{"compound": "tetragonal Ti₂Rh₂AsP", "space_group": "No. 115", "method": "vdW-DF3-opt2", "mixing energy relative to TiRhAs and TiRhP in the F4̄3m structure [meV per atom]": 4.946}